compound	symmetry	functional	atomic volume [Å³/atom]
CeSc2Br6	C2/m	r²SCAN+rVV10	28.6
Pd5 V4	I4/mmm, No. 139	r2SCAN	14.4
Ga2 Sn2 Y3	Immm, No. 71	r2SCAN	24.8
Cu2SnP	Pmmn	r2SCAN	16.3
Hg1 I6 In2 Np1	R3, No. 146	r²SCAN+U	48.9
NaTl2PuI6	R3	r²SCAN+U	44.7
HfNbIn2	P4/mmm	r2SCAN	20.3
Cs3CuBr5	Ibam	r²SCAN+rVV10	37.7